Calculated properties

gas-phase reaction SiH2Cl2 + HF → SiH2FCl + HCl; ωB97M-V//PBE0-D3(BJ) (remark: not checked against measurements; the barrier from the reactants' complex may be much higher); single-step enthalpy barrier at 298 K from separated reactants 98.0 kJ mol⁻¹; ΔG‡ (298 K, 1 bar), one step, relative to separated reactants 138 kJ mol⁻¹; ΔG‡ (500 K, 1 bar), one step, relative to separated reactants 166 kJ mol⁻¹; ΔG‡ (700 K, 1 bar), one step, relative to separated reactants 194 kJ mol⁻¹
gas-phase reaction V(NEtMe)4 → V(NHMe)(NEtMe)3 + C2H4; ωB97M(2)//PBE0-D3(BJ) (remark: not checked against measurements); ΔH^‡(298 K), single step 270.3 kJ mol⁻¹
gas-phase abstraction Ni(EtCp)2 + H → Ni(cyclo[C(CH2CH2)CHCHCHCH])(EtCp) + H2; ωB97M-V//ωB97X-D3(BJ) (remark: this method missed its lab check on activation energies; spin-contaminated; part of the path wasn't followed, so the barrier may be higher); enthalpy barrier at 298 K with respect to the free reactants on the doublet potential energy surface 39.6 kJ mol⁻¹
the gas-phase reaction SiH(CH3)3 → Si(CH3)2 + CH4; r2SCAN-D4//PBE0-D3(BJ) (remark: the same calculation in ωB97M-V missed its lab check on main-group barriers); ΔH‡_298 (single step) 299.0 kJ mol⁻¹